First-principles data

Q: What does ωB97M-V//ωB97X-D3(BJ) give for gaseous Rh(acac) (name: (acetylacetonato)rhodium) (remark: not checked against measurements; a ground state's spin is unsure; spin-contaminated)?
A: The vertical ionization energy is 7.12 eV, the adiabatic ionization energy is 6.99 eV, the vertical electron affinity is 0.27 eV, the adiabatic electron affinity is 0.54 eV and the anion vertical detachment energy is 0.61 eV.

Task: estimate the HSE06 on r2SCAN geometries result for an O atom (bonded to 4 Zn; 3.42 Å from the defect) at interstitial H (charge +1; as a hydroxyl; nearest metals Zn at 2.5 Å, Zn at 2.5 Å, Zn at 2.6 Å, Zn at 2.7 Å and Ga at 3.2 Å) in amorphous In-Ga-Zn-O (In:Ga:Zn = 1:1:4) (remark: such values missed their lab check; a learned potential made the glass).
Answer: quadrupole coupling C_Q of ¹⁷O 2.57 MHz

Q: What does DFT (r2SCAN) give for an O atom (neighbours Ga at 1.87 Å (which has 3 O), Zn at 2.08 Å (5 O), In at 2.12 Å (6 O), In at 2.28 Å (6 O); 3.2 Å from the defect) at an O vacancy (charge +1; the missing O was bonded to 1 In, 1 Ga and 1 Zn; nearest metals Ga at 1.9 Å, Zn at 2.4 Å, In at 2.5 Å, Zn at 2.9 Å and In at 3.5 Å) in amorphous In-Ga-Zn-O (In:Ga:Zn = 4:2:3) (remark: a learned potential made the glass; it may ionize in a larger cell; this form is never the stable one in HSE06)?
A: The net s spin on the atom (in its PAW sphere) is 0.006 electrons and the net p spin on the atom (in its PAW sphere) is 0.038 electrons.

Task: estimate the DLPNO-CCSD(T)/CBS//B3LYP-D4 plus ωB97M-V/SMD solvation result for the aqueous reaction H2O + Ge(SiH3)3(SiH2OH) → SiH2(OH)2 + GeH(SiH3)3 (undissociated molecules at 1 mol/L in pure water, no explicit solvent) (remark: checked against only a few measurements).
Answer: Gibbs energy of reaction at 25 °C -85.2 kJ/mol

Q: What does LAK on r2SCAN geometries give for a Ga atom (bonded to 4 O at 1.82 to 1.90 Å) in amorphous In-Ga-Zn-O (In:Ga:Zn = 2:1:2) (pristine structure from quench run 3) (remark: such values missed their lab check; a learned potential made the glass)?
A: The quadrupole coupling C_Q of ⁷¹Ga is -11.7 MHz.

Q: What does scalar-relativistic MP2 give for a pair of neutral F and As atoms in vacuum (vs. E_cm, classical scattering on the repulsive part of V(r), lowest state found) (remark: not checked against measurements)?
A: The momentum-transfer cross section (at 100 eV) is 2.55 Å², the momentum-transfer cross section (at 300 eV) is 1.55 Å² and the momentum-transfer cross section (at 1000 eV) is 0.734 Å².

Task: estimate the r2SCAN+rVV10 result for (benzene)(1,3-cyclohexadiene)ruthenium adsorbed on a full inhibitor layer of acetylacetone (enol) (bound by Hacac + NH2* → C5H7O2* + NH3; 3.4 per nm²) on amorphous Si3N4 with 4.3×10¹⁴ cm⁻² NH2 and 4.3×10¹⁴ cm⁻² NH (1.16 nm² periodic slab model) (remark: one patch of a glass that a learned potential made; the slab has a lower form).
Answer: shortest distance from the molecule's H to an inhibitor's H 2.21 Å, height of the precursor's Ru above the undisturbed layer's top heavy atom 2.5 Å and net Bader charge of the adsorbed molecule 0.00 e

Task: estimate the DFT (r2SCAN) result for interstitial H near Si3N4 on polar GaN faces (1.8 Å into the amorphous Si3N4 from interface 2, the N face, (000-1), of GaN against Si3N4, bonded to 1 N at charge +1, bonded to 1 Si at charge -1, Fermi level at the VBM of GaN, against H2 molecules) (remark: one site in one model; not checked against measurements).
Answer: formation energy (charge +1) -2.89 eV